Calculated properties

r2SCAN meta-GGA predicts that monoclinic Ca4Pd2Al3 [C2/m, No. 12] (remark: metallic, and in good metals electrons carry most of the heat) has a Pugh's ratio B/G of 2.12, a longitudinal elastic wave velocity (vl) of 4.37 km/s, a transverse wave speed cT of 2.35 km/s, a mean acoustic wave velocity of 2.63 km/s, a θ_Debye of 269 K and a glass limit of κ_lat of 0.60 W/(m·K).

HSE06 hybrid DFT gives rhombohedral TlYTe2 [R-3m, No. 166] a calculated electronic band gap of 1.01 eV.